DFT results

monoclinic Ca7Mg16BeF48 in Pm, (11-1) facet; r2SCAN; γ_surf 0.69 J/m²
cubic platinum diarsenide in Pa-3, neutral As vacancy defect (v_As); r²SCAN+rVV10; energy to create a vacancy of the most electronegative constituent 3.68 eV; ΔM_tot per vacancy 0.00 Bohr magnetons